Calculated properties

a metal-ferroelectric-metal stack of (001)-oriented P4mm PbZr₀.₅Ti₀.₅O₃ and Pt(001) electrodes at zero bias (16 cation planes thick, ending in (Zr,Ti)O2 below and PbO above, ordered alloy, fcc Pt strained to fit the film, abrupt single-domain model, polarized away from the top interface) was studied in r2SCAN+rVV10 (remark: not checked against measurements), where its zero-field out-of-plane polarisation of the structure at the centre of the film equals 76.9 μC/cm2, its D (mid-film) equals 75.0 μC/cm2, its εzz at the film center (relative to bulk at the same in-plane lattice) equals -0.6 % and its average out-of-plane polar cation–anion displacement in the bulk equals 0.42 Å.